Calculated properties

| compound | space group | system | method | remark | result |
|---|---|---|---|---|---|
| CH3C(CH2)OH on η2-CuAl(001) with mixed Al/Cu termination (cell axes ordered b < c < a) | - | - | RPBE//rev-vdW-DF2 | the same calculation in rev-vdW-DF2 missed its lab check on binding energies | adsorption free energy in the harmonic approximation at 200 °C and 10 Pa 0.60 eV; adsorption free energy in the harmonic approximation at 300 °C and 10 Pa 0.88 eV; adsorption free energy in the harmonic approximation at 400 °C and 10 Pa 1.16 eV |
| monoclinic HfO2 | P21/c | Te on O's site, charge +1, spin 1/2, on the O site with 3 Hf at a mean 2.08 Å, about C1 symmetry, nucleus: O with 4 Hf at 2.17 to 2.26 Å, 2.85 Å from the atom with the most spin | HSE06 hybrid DFT | this charge is never the stable one | ¹⁷O A-tensor eigenvalue of smallest magnitude -24.0 MHz; ¹⁷O A-tensor eigenvalue of intermediate magnitude -24.0 MHz; largest-magnitude principal value of the ¹⁷O hyperfine tensor -47.9 MHz; A_iso^core(¹⁷O) 6.29 MHz |
| hafnium silicate (HfSiO4) | I41/amd | Mn at the Hf position (Mn_Hf), charge -1, spin 2, about C2v symmetry, nucleus: O with 1 Si at 1.63 Å, 1 Mn at 2.10 Å and 1 Hf at 2.21 Å, 2.1 Å from the atom with the most spin, mean of 2 alike | HSE06 hybrid DFT | - | ¹⁷O isotropic hyperfine coupling constant -8.09 MHz; ¹⁷O dipolar hyperfine coupling T (A∥ = a_iso + 2T) -0.64 MHz; N↑ − N↓ in the atom's Voronoi cell 0.021 electrons; spin-up minus spin-down s occupation in the atom's PAW sphere 0.003 electrons; p-orbital spin population in the atom's PAW sphere 0.006 electrons |
| protolytic ligand exchange Ir(Me-amd)(CO)2 + HCl → IrCl(CO)2 + HMe-amd in the gas phase | - | HMe-amd: N,N'-dimethylacetamidine, Me-amd: N,N'-dimethylacetamidinate | transition-state theory with Eckart tunneling on PW6B95-D3(BJ)//ωB97X-D3(BJ) | the same calculation in ωB97M-V missed its lab check on rates; overstated, as the saddle lies below the reactants; the pair may be trapped as a complex | log10 rate constant (cm3 molecule-1 s-1, 100 °C, high-P limit) -16.1; log10 rate constant (cm3 molecule-1 s-1, 200 °C, high-P limit) -15.0; log10 rate constant (cm3 molecule-1 s-1, 300 °C, high-P limit) -14.8; log10 rate constant (cm3 molecule-1 s-1, 400 °C, high-P limit) -14.6 |
| an O vacancy near the interface of Al2O3 on Ga-terminated GaAs(001) | - | 5.9 Å into the amorphous Al2O3 from interface 2, the lower cation-terminated (001) face of GaAs against Al2O3, at a site bonded to 3 Al | HSE06 hybrid DFT | one site in one model; shallow levels aren't counted; includes a wider rearrangement of the stack; a lower structure may be missing | charge state with the lowest formation energy at every Fermi level in the GaAs gap 2 e |
| amorphous TiSi2O6 | - | one Ar atom, at one cell's bottleneck, in a ring of 3 Ti, 4 Si and 7 O atoms, centred 2.19 Å from the nearest atom of the undisturbed glass, closest contact Ar to O 2.59 Å, at the transition state | r²SCAN+rVV10 | a learned potential made the glass | rigid-host harmonic ω_max of the guest 260 cm⁻¹; harmonic vibrational frequency of the guest's 2nd highest mode with the glass atoms frozen 190 cm⁻¹ |
| fluorinated m-ZrO2(001), 7.5 F nm⁻² in bridging sites | - | recoil ejection of ZrF from the surface, ZrF (bridging ligands included) given a 12.28 eV kick normal to and out of the surface, 4 Zr-O, 1 Zr-F and 1 F-Zr bonds to the surface, Zr lying 1.14 Å below the top atom, 1.07 nm² lateral cell, 0 K, one MD run | r²SCAN molecular dynamics | may be off, as the trajectory didn't conserve energy well | ΔPE at 13.1 fs 2.08 eV; ΔPE at 24.33 fs 3.55 eV; ΔPE at 39.8 fs 5.19 eV; ΔPE at 56.89 fs 6.92 eV; ΔPE at 79.88 fs 7.75 eV; ΔPE at 111.5 fs 7.99 eV |
| SiFCH3* → SiCH3* + F* step on ZrSi2(021) with Si termination and axes c < a < b | - | - | r²SCAN+rVV10//rev-vdW-DF2 | not checked against measurements | reaction energy at infinite separation of the adsorbed species -0.32 eV |
| P-doped silica glass (PSG, atomic P/Si = 1/8, Si32P4O74 supercell) | - | reaction Si-O + H2S → Si-SH + H-O of one molecule with one Si-O bond, at the saddle point for breaking a typical 1.62 Å bond between the Si under attack (4 O neighbors) and the leaving O (2 Si neighbors, bond angle 148°) | r²SCAN+rVV10 | the glass is a bond-switching model | net Bader charge of the silicon atom under attack 3.18 e; Bader charge of the leaving oxygen -1.52 e; Bader charge on the S atom of the molecule -0.52 e; net atomic charge of the transferred H from Bader analysis 0.51 e |
| gas-phase dissociative ionization e⁻ + S(OH)(OtBu) → S(OH)⁺ + OtBu + 2 e⁻ | - | - | r²SCAN-D4//ωB97X-D3(BJ) | not checked against measurements | thermodynamic threshold energy at 0 K 11.95 eV |
| amorphous 1:2:1 indium-gallium-zinc oxide | - | Ga atom (with a share of the trapped electrons; neighbours O at 1.86, 1.88 and 1.91 Å; nearest metal In at 2.76 Å; 1.31 Å from the defect) at an O vacancy with one H 3.9 Å away (charge -1; as H on metal; the missing O was bonded to 2 Ga and 1 Zn; the metals nearest to the vacant site are Ga at 1.3 Å, Ga at 2.1 Å, In at 2.1 Å, Ga at 3.3 Å and Ga at 3.4 Å) | HSE06 on r²SCAN geometries | such values missed their lab check; a learned potential made the glass; metals trap two of the electrons, and in HSE06 such forms are almost never as stable as charge +1 | NQCC C_Q for Ga-71 -14.2 MHz; quadrupolar asymmetry parameter η_Q 0.61 |
| Ge monolayer on Si(001)-(2×1), bare except at the reaction site | - | reaction AsH2* → AsH* + H* (decomposition of an adsorbed fragment; the group's H moves to a surface Ge atom that is two bonds from its site, and its As atom bonds to a surface Ge atom that is two bonds from its site) at the two atoms of one dimer (Ge-AsH2 and Ge-H), lateral cell area of 2.36 nm² | HSE06-D3(BJ)//r²SCAN+rVV10 | r2SCAN+rVV10 missed its lab check on barriers; a bare dimer is flat rather than buckled in some state; a spin crossing wasn't calculated; a state with two lone dangling bonds may have a lower, spin-polarized form; its electronic state is in doubt | activation energy 0.97 eV; reverse activation barrier E_a(rev) 0.87 eV |